DFT results

Sc2FeRu3C2P2 (Cm), -1.6% (100) biaxial strain
functional: LDA
calculated band gap: 0.0 eV

Ti8Ir3Cu5 (P4mm)
functional: r2SCAN
calculated band gap: 0.0 eV

OsAsSe (P2_1/c)
functional: HSE06
calculated band gap: 1.7 eV

MnFe3Al4 (P4/mmm)
functional: HSE06
remark: doubtful: it relaxed to a cell whose proportions differ from the given one's by over 8%
calculated band gap: 0.0 eV

Fe6CSi2 (P-62m), in the ferromagnetic phase
functional: r2SCAN+rVV10
calculated band gap: 0.0 eV

TiSHBr (R3m), at the lattice parameters of TiSHCl
functional: LDA
calculated band gap: 1.0 eV

Zr4NiIn (P4/mcc), at 6 gigapascals
functional: PBEsol
calculated band gap: 0.0 eV

TiMoS3Se (R3m)
functional: HSE06+D3(BJ)
calculated band gap: 0.0 eV